Computed values

Within ωB97X-D3(BJ), gaseous Et2S (name: diethyl sulfide) is found to have a net charge on each CH$_{3}$ group from Hirshfeld population analysis of 0.01 e, a net charge on each CH$_{2}$ group from Hirshfeld population analysis of 0.02 e and a net Hirshfeld charge on the S atom of -0.06 e. gaseous Me2CO⁺ (doublet, cation of: acetone) was studied in ωB97X-D3(BJ), where its net charge on each CH$_{3}$ group from Hirshfeld population analysis equals 0.32 e, its charge from Hirshfeld population analysis on the C atom with no H attached equals 0.25 e, its net Hirshfeld charge on the O atom equals 0.12 e, its sum of Hirshfeld atomic spin populations within each CH$_{3}$ group equals 0.12, its Hirshfeld spin population on the C atom not bonded to H equals 0.06 and its O Hirshfeld spin population equals 0.71. gaseous APTES⁺ (doublet, cation of: (3-aminopropyl)triethoxysilane) was studied in ωB97X-D3(BJ), where its net charge on each CH$_{3}$ group from Hirshfeld population analysis equals 0.05 e, its Hirshfeld spin density on the NH$_{2}$ group equals 0.74, its lowest CH$_{2}$ group spin population (Hirshfeld) equals 0.00, its maximum Hirshfeld spin population on a single CH$_{2}$ group equals 0.10, its Si Hirshfeld spin population equals 0.00 and its min. Hirshfeld spin on one O atom equals 0.00. Within ωB97X-D3(BJ), gaseous CH3CF2CH3 (name: 2,2-difluoropropane) is found to have a net charge on each CH$_{3}$ group from Hirshfeld population analysis of 0.04 e, a charge from Hirshfeld population analysis on the C atom with no H attached of 0.12 e and a Hirshfeld charge on each F atom of -0.10 e. gaseous PhNMe2 (name: N,N-dimethylaniline) was studied in ωB97X-D3(BJ), where its net charge on each CH$_{3}$ group from Hirshfeld population analysis equals 0.09 e, its net Hirshfeld charge on the N atom equals -0.11 e, its charge from Hirshfeld population analysis on the C atom with no H attached equals 0.04 e, its minimum Hirshfeld group charge q(CH) equals -0.03 e and its most positive CH group charge (Hirshfeld) equals 0.00 e. gaseous HNMe2 (name: dimethylamine) was studied in ωB97X-D3(BJ), where its net charge on each CH$_{3}$ group from Hirshfeld population analysis equals 0.05 e and its q$_{Hirshfeld}$(NH group) equals -0.10 e. Within ωB97X-D3(BJ), gaseous tBuNHNH2⁺ (doublet, cation of: tert-butylhydrazine) is found to have a net charge on each CH$_{3}$ group from Hirshfeld population analysis of 0.10 e, a charge from Hirshfeld population analysis on the C atom with no H attached of 0.05 e, a q$_{Hirshfeld}$(NH group) of 0.25 e, a q$_{Hirshfeld}$(NH$_{2}$ group) of 0.40 e, a lowest CH$_{3}$ group spin population (Hirshfeld) of 0.01 and a maximum Hirshfeld spin population on a single CH$_{3}$ group of 0.04. Within ωB97X-D3(BJ), gaseous iPrNH2 (name: isopropylamine) is found to have a net charge on each CH$_{3}$ group from Hirshfeld population analysis of 0.01 e, a q$_{Hirshfeld}$(CH group) of 0.02 e and a q$_{Hirshfeld}$(NH$_{2}$ group) of -0.04 e. gaseous EtC≡CEt (name: 3-hexyne) was studied in ωB97X-D3(BJ), where its net charge on each CH$_{3}$ group from Hirshfeld population analysis equals 0.02 e, its net charge on each CH$_{2}$ group from Hirshfeld population analysis equals 0.06 e and its Hirshfeld charge on each C atom that bears no H equals -0.08 e. gaseous HNiPr2 (name: diisopropylamine) was studied in ωB97X-D3(BJ), where its net charge on each CH$_{3}$ group from Hirshfeld population analysis equals 0.01 e, its minimum Hirshfeld group charge q(CH) equals 0.03 e, its most positive CH group charge (Hirshfeld) equals 0.04 e and its q$_{Hirshfeld}$(NH group) equals -0.09 e. gaseous MeOCH2CH2OMe⁺ (doublet, cation of: 1,2-dimethoxyethane) was studied in ωB97X-D3(BJ), where its net charge on each CH$_{3}$ group from Hirshfeld population analysis equals 0.27 e, its least positive Hirshfeld partial charge among the oxygen atoms equals -0.05 e, its highest Hirshfeld charge on any O atom equals -0.03 e, its minimum Hirshfeld group charge q(CH$_{2}$) equals 0.27 e, its most positive CH$_{2}$ group charge (Hirshfeld) equals 0.28 e and its sum of Hirshfeld atomic spin populations within each CH$_{3}$ group equals 0.05. Within ωB97X-D3(BJ), gaseous dmae (name: 2-dimethylaminoethoxyl radical) is found to have a net charge on each CH$_{3}$ group from Hirshfeld population analysis of 0.08 e, a net Hirshfeld charge on the N atom of -0.14 e, a minimum Hirshfeld group charge q(CH$_{2}$) of 0.07 e, a most positive CH$_{2}$ group charge (Hirshfeld) of 0.11 e, a net Hirshfeld charge on the O atom of -0.20 e and a sum of Hirshfeld atomic spin populations within each CH$_{3}$ group of 0.03.